DD-PBE0 on HSE06 geometries gives a defect pair of a Hf-on-Al substitution and the Al vacancy in θ-Al2O3 in C2/m (q = -1, S = 1/2, at the Al site with 4 O neighbors (avg. 1.77 Å) and the Al site with 6 O neighbors (avg. 1.93 Å), approximately Cs symmetry) a net spin on all the Al atoms of -0.01 electrons, a net spin on all the Hf atoms of 0.00 electrons and a net spin on all the O atoms of 1.01 electrons.